First-principles data

HSE06 on r2SCAN+rVV10 geometries run on (110)-stacked superlattice of perovskite-structured BaTiO3 and BaSnO3, 2/2 cation-layer stacking, stress-free (remark: not checked against measurements) finished: energy relative to 0.5 perovskite BaTiO3 + 0.5 perovskite BaSnO3 = 1.1 meV per formula unit